First-principles data

underdense amorphous InGaZnO$_4$ of density 5.53 g/cm³, Ga atom (bonded to 4 O at 1.78 to 1.88 Å), pristine structure from quench run 3
functional: LAK on r²SCAN geometries
remark: such values missed their lab check; a learned potential made the glass; the sign means little, as η is near 1
⁷¹Ga quadrupolar coupling constant C_Q: 23.3 MHz